Calculations on the point defect Ni_Al in rhombohedral AlLaO₃ (R-3c, No. 167) (in its lowest form at each charge) with DFT-HSE06 (remark: rough, as the host's stress is far from linear; not checked against measurements) yield a rate of change with pressure of ET − EV for the (+1/0) level of 19 meV/GPa and a linear pressure coefficient of E_CBM − ε(+1/0) of -28 meV/GPa.
Calculations on the (Hf_Si–Zr_Si) defect complex in low quartz (SiO₂) (in its lowest form at each charge) with DD-r2SCAN (remark: the pair may not be bound; depends on the cell's size; not checked against measurements) yield a rate of change with pressure of ET − EV for the (+1/0) level of 135 meV/GPa and a linear pressure coefficient of E_CBM − ε(+1/0) of -6 meV/GPa.